Within r2SCAN+rVV10, a shorted capacitor of wurtzite Zn0.67Mg0.33O (0001) between Zr-ended ZrB2(0001) electrodes (8 cation planes thick, ordered alloy with zigzag chains of the rarer cation, AlB2-type ZrB2 strained to fit the film, single domain, at the interface that the polarization points away from) (remark: not checked against measurements; an interface reacted) is found to have an areal density of contacts from the film's O to the electrode's Zr of 25.7 per nm², a shortest length of contacts from the film's O to the electrode's Zr of 2.07 Å, a mean length of contacts from the film's O to the electrode's Zr of 2.33 Å, an areal density of contacts from the film's Zn to the electrode's Zr of 22.0 per nm², a shortest length of contacts from the film's Zn to the electrode's Zr of 2.99 Å and a mean length of contacts from the film's Zn to the electrode's Zr of 3.25 Å.